Calculated properties

Pt2Si (diplatinum silicide) (space group I4/mmm), unsupported nanowire of diameter 0.46 nm with its axis along [110], made, 6 atoms per unit cell, composition Pt4Si2, competing magnetic state with local moments up to 0.04 μ_B summing to 0.18 μ_B / r²SCAN (remark: partly reconstructed from the ideal cut) / E − E(nonmagnetic) per 6-atom cell: -0.005 eV